First-principles data

Crystal	Symmetry	Case	Method	Volume [Å³/atom]
monoclinic Sc₂TiSiO₇	#8	uniaxially strained by +0.5% along [100]	rigid-ion Morse (force field)	12.5